{"compound": "molybdenum (110) surface with an ordered (2×1) oxygen adlayer in three-fold hollows at half-monolayer coverage", "system": "inhibitor layer of aniline (bound by aniline → C6H6N* + ½ H2), 1.82 nm² cell", "method": "r2SCAN+rVV10", "remark": "this method missed its lab check on layers' densities and losses", "saturation coverage (until sites run out or further molecules gain over 0.7 eV less than the first) [molecules per nm²]": 3.9}
{"compound": "NiAl(110) (clean surface)", "system": "inhibitor layer of butanethiol (bound by BuSH → C4H9S* + ½ H2), 0.92 nm² cell", "method": "r2SCAN+rVV10", "remark": "this method missed its lab check on layers' densities and losses", "saturation coverage (until sites run out or further molecules gain over 0.9 eV less than the first) [molecules per nm²]": 6.5}